Calculated properties

[DFT (r2SCAN)] monoclinic GeNbOBr5 (Cm): calculated density = 3.86 g cm⁻³, energy above the convex hull of competing phases = 86 meV per atom, cohesion energy = 3.61 eV atom⁻¹
[r²SCAN+U] triclinic K2Cu3(SeO3)4 (P-1): calculated density = 4.18 g cm⁻³, energy above the convex hull of competing phases = 1 meV per atom
[DFT (r2SCAN)] rhombohedral Mn5Fe2H13 (R3): calculated density = 4.42 g cm⁻³, energy above the convex hull of competing phases = 53 meV per atom, cohesion energy = 2.84 eV atom⁻¹, density of states at the Fermi level = 0.15 per eV per atom
[DFT (r2SCAN)] orthorhombic Rb6Cr7Te10 (Amm2): calculated density = 4.38 g cm⁻³, cohesion energy = 2.95 eV atom⁻¹
[DFT (PBEsol)] hexagonal Hf2Zr3Ir3 (P63/mcm): calculated density = 13.39 g cm⁻³, density of states at the Fermi level = 0.94 per eV per atom
[DFT (PBEsol)] TiGe (Pnma): calculated density = 6.41 g cm⁻³, energy above the convex hull of competing phases = 31 meV per atom, density of states at the Fermi level = 0.23 per eV per atom; vs observed: TiGe (orthorhombic, Pmm2): density = 5.86 g/cm³
[r²SCAN+rVV10] cubic PdSiS (P213): calculated density = 5.66 g cm⁻³, energy above the convex hull of competing phases = 184 meV per atom, cohesion energy = 4.65 eV atom⁻¹
[DFT (r2SCAN)] tetragonal Nd2SbO (P4/nmm): calculated density = 7.27 g cm⁻³, energy above the convex hull of competing phases = 14 meV per atom, density of states at the Fermi level = 0.41 per eV per atom
[DFT (r2SCAN)] monoclinic Zr6N5 (C2/m): calculated density = 7.08 g cm⁻³, energy above the convex hull of competing phases = 6 meV per atom, cohesion energy = 7.06 eV atom⁻¹, density of states at the Fermi level = 0.41 per eV per atom
[DFT (r2SCAN)] tetragonal MgAs2 (I4122): calculated density = 3.99 g cm⁻³, energy above the convex hull of competing phases = 45 meV per atom, cohesion energy = 2.90 eV atom⁻¹
[DFT (r2SCAN)] orthorhombic Zr2TiN4 (Pnma): calculated density = 5.84 g cm⁻³, energy above the convex hull of competing phases = 55 meV per atom, cohesion energy = 6.75 eV atom⁻¹
[r²SCAN+rVV10] tetragonal Ga4SnSb2Se (I-42m): calculated density = 5.44 g cm⁻³, energy above the convex hull of competing phases = 47 meV per atom, cohesion energy = 3.21 eV atom⁻¹
[DFT (r2SCAN)] rhombohedral MoSi2CN3 (R3m): calculated density = 4.50 g cm⁻³, energy above the convex hull of competing phases = 344 meV per atom, cohesion energy = 5.89 eV atom⁻¹
[DFT (r2SCAN)] Li2Ti3Pd2AuIn3 (I-4m2): calculated density = 8.00 g cm⁻³, energy above the convex hull of competing phases = 25 meV per atom, cohesion energy = 3.74 eV atom⁻¹
[r²SCAN+rVV10] half-Heusler TaCoSn (F-43m): calculated density = 11.59 g cm⁻³, energy above the convex hull of competing phases = -129 meV per atom, cohesion energy = 5.87 eV atom⁻¹
[r²SCAN+D4] orthorhombic Te2SO7 (Pmn21): calculated density = 4.61 g cm⁻³, energy above the convex hull of competing phases = -47 meV per atom; vs observed: density = 4.61 g/cm³ (calculated from X-ray cell)
[r²SCAN+rVV10] orthorhombic Zn2InPS2 (Cmc21): calculated density = 4.41 g cm⁻³, energy above the convex hull of competing phases = 45 meV per atom, cohesion energy = 3.34 eV atom⁻¹
[r²SCAN+rVV10] trigonal ZnSn4Te5 (P3m1): calculated density = 6.13 g cm⁻³, energy above the convex hull of competing phases = 30 meV per atom, cohesion energy = 3.08 eV atom⁻¹
[optB86b-vdW] rhombohedral GaSiTe (R-3m): calculated density = 4.65 g cm⁻³, energy above the convex hull of competing phases = 31 meV per atom
[DFT (r2SCAN)] NiS (F-43m): calculated density = 4.82 g cm⁻³, energy above the convex hull of competing phases = 78 meV per atom, cohesion energy = 4.19 eV atom⁻¹, density of states at the Fermi level = 0.96 per eV per atom; vs observed: NiS (millerite, R3m): density = 5.5 g/cm³ (given as specific gravity); NiS (phase not stated): cohesive energy = 189 kcal/mol, or 4.1 eV per atom
[DFT (r2SCAN)] LiAlGeSi6As2 (P21/m): calculated density = 3.11 g cm⁻³, energy above the convex hull of competing phases = 39 meV per atom, cohesion energy = 4.09 eV atom⁻¹
[DFT (r2SCAN)] orthorhombic Be2Ge3O8 (Pmn21): calculated density = 5.39 g cm⁻³
[DFT (r2SCAN)] rhombohedral Sn3GeO6 (R3): calculated density = 5.26 g cm⁻³, energy above the convex hull of competing phases = 57 meV per atom, cohesion energy = 4.70 eV atom⁻¹
[DFT (r2SCAN)] trigonal TmGeO (P-3m1): calculated density = 8.44 g cm⁻³, energy above the convex hull of competing phases = 38 meV per atom